Computed values

compound & space group & theory & result \\
\hline
MnCr2Te6 & C2/m & r2SCAN with spin–orbit coupling & magnetocrystalline anisotropy coefficient 0.0088 MJ/m³; MCA energy 0.0043 meV per magnetic atom \\
Zr4MnPd3 & P4/mmm & r2SCAN with spin–orbit coupling & magnetocrystalline anisotropy coefficient 0.0083 MJ/m³; MCA energy 0.0077 meV per magnetic atom \\
Hf₃FeIr₂ & Cmmm, no. 65 & r2SCAN with spin–orbit coupling & magnetocrystalline anisotropy coefficient 1.08 MJ/m³; MCA energy 0.69 meV per magnetic atom \\
Cr5Te8 & P-3m1 & r2SCAN with spin–orbit coupling & magnetocrystalline anisotropy coefficient 0.080 MJ/m³; MCA energy 0.033 meV per magnetic atom \\
GdI3·9H2O & Pmmn & r2SCAN with spin–orbit coupling & magnetocrystalline anisotropy coefficient 0.0031 MJ/m³; MCA energy 0.0075 meV per magnetic atom \\
CaZrCo₄P₄ & P4/mmm, no. 123 & r2SCAN with spin–orbit coupling & magnetocrystalline anisotropy coefficient 0.24 MJ/m³; MCA energy 0.049 meV per magnetic atom; magnetic anisotropy field HK 2.3 T; hardness parameter κ 2.15; theoretical (BH)_max 13 kJ/m³ \\
FeCuSb & P4/nmm & r2SCAN with spin–orbit coupling & magnetocrystalline anisotropy coefficient -0.97 MJ/m³; MCA energy -0.29 meV per magnetic atom \\
Zr₆FeGe₂ & P6̄2m, no. 189 & r2SCAN with spin–orbit coupling & magnetocrystalline anisotropy coefficient -0.059 MJ/m³; MCA energy -0.067 meV per magnetic atom \\
GdBi₂O₄I & P4/mmm, no. 123 & r2SCAN with spin–orbit coupling & magnetocrystalline anisotropy coefficient 0.071 MJ/m³; MCA energy 0.066 meV per magnetic atom \\
Ti₄MoCo₃ & P4/mmm, no. 123 & r2SCAN with spin–orbit coupling & magnetocrystalline anisotropy coefficient 0.068 MJ/m³; MCA energy 0.016 meV per magnetic atom \\
NbCo₂Ni & R3̄m, no. 166 & r2SCAN with spin–orbit coupling & magnetocrystalline anisotropy coefficient 0.18 MJ/m³; MCA energy 0.026 meV per magnetic atom; magnetic anisotropy field HK 1.8 T; hardness parameter κ 1.93; theoretical (BH)_max 12 kJ/m³ \\
FeRuRh₂Ir₄ & P4/mmm, no. 123 & r2SCAN with spin–orbit coupling & magnetocrystalline anisotropy coefficient 2.60 MJ/m³; MCA energy 1.8 meV per magnetic atom \\
TiFeCoZn & P4̄m2, no. 115 & r2SCAN with spin–orbit coupling & magnetocrystalline anisotropy coefficient -0.28 MJ/m³; MCA energy -0.045 meV per magnetic atom \\
VNi₃Al₂ & P4/mmm, no. 123 & r2SCAN with spin–orbit coupling & magnetocrystalline anisotropy coefficient -0.050 MJ/m³; MCA energy -0.022 meV per magnetic atom \\
Sc₂CoPt₉ & P4/mmm, no. 123 & r2SCAN with spin–orbit coupling & magnetocrystalline anisotropy coefficient 1.94 MJ/m³; MCA energy 2.2 meV per magnetic atom \\
Sc₂Co₂In & Cmmm, no. 65 & r2SCAN with spin–orbit coupling & magnetocrystalline anisotropy coefficient 0.086 MJ/m³; MCA energy 0.024 meV per magnetic atom; magnetic anisotropy field HK 0.88 T; hardness parameter κ 1.34; theoretical (BH)_max 12 kJ/m³ \\